At the DFT (r2SCAN) level, Mn2VAl in P4/mmm shows a ρλ along the worst axis of 14.4 ×10⁻¹⁶ Ω m² and a degree of transport spin polarisation of 62 %.

According to DFT (r2SCAN), PuTl6O12 in R-3 has a saturation magnetisation μ_0M_s of 0.051 T and a Fermi-level spin polarization of 5 %.